boron nitride in F-43m, point defect C_B, charge 0, spin 1/2, about C3v symmetry, nucleus: C with 3 N at 1.46 Å, part of the defect and with the most spin by DD-PBE0 on HSE06 geometries (remark: this charge is never the stable one) → isotropic HFCC for ¹³C 200 MHz, dipolar ¹³C hyperfine coupling constant T (A∥ = a_iso + 2T) 70.9 MHz, spin density integrated over the atom's Voronoi cell 0.548 electrons
bare (110) face of RuAl, surface Al atom (bonded to 6 Ru and 3 Al, and to 2 C and W of the adsorbate; 0.1 Å below the adsorbate-free surface's top heavy atom) beside intact adsorbed W(CO)6, coverage = 1.00/nm2 by r2SCAN on r2SCAN+rVV10 geometries (remark: at best metastable, as a reacted form is lower) → Al Bader charge (ground state) 2.05 e, Bader charge of Al with the core hole (hole charge included) 0.73 e
(10-12)[1-210] symmetrical tilt boundary in hexagonal close-packed osmium by PBEsol + spin-orbit coupling + Landauer transport (remark: the same calculation in r2SCAN missed its lab check) → areal resistance 0.798 fΩ m², electron reflection coefficient R (mean) 52.8 %, Landauer–Büttiker conductance per unit area 0.6614 ×10¹⁵ S/m²
gas-phase reaction Mo(NEt2)5 → Mo(NHEt)(NEt2)4 + C2H4 by PBE0-D3(BJ) (remark: not checked against measurements) → enthalpy of activation, ΔH‡, at T = 298 K for one step 257.7 kJ/mol, molar entropy of activation for one step at 298 K and 1 bar 9 J/(mol K)